Calculated properties

vacancy on a fourfold site neighboring Sr in HfO2 for Δμ(O) = −1 eV by VASP (PBEsol, Makov-Payne) -> trap depth of the first electron 1.23 eV, first-electron lattice relaxation energy E_rel 1.03 eV